DFT results

Si0.5Ge0.5(100)-(2×1), with one H on each dimer atom, etch step H(g) → H (on the site's neighbour Si), with the surface's Ge-Si parted (the first reaction of H• near the Si-Si back bond of (*GeH)(*Si)2SiH), near the site: one Si that starts bonded to Si at 2.35, Ge at 2.38, Ge at 2.40 and Ge at 2.41 Å, 1.22 nm² cell by r2SCAN+rVV10 (remark: one random arrangement of the alloy) -> length of the newly formed Si–H bond in the product 1.51 Å